formula & case & method & remark & Hubbard U of the defect level, U_eff, with q = -1 as the middle charge state [eV] \\
\hline
O interstitial near the amorphous HfO$_2$/amorphous InGa$_3$Zn$_2$O$_8$ interface & 2.5 Å into amorphous HfO$_2$ from interface 1, bonded to 2 Hf + 1 O at charge +2 and to 3 Hf + 1 Zn at charge -2 & HSE06 & one site in one model; includes a wider rearrangement of the stack; the defect moves or rebonds away from this site; this method missed its lab check & -0.80 \\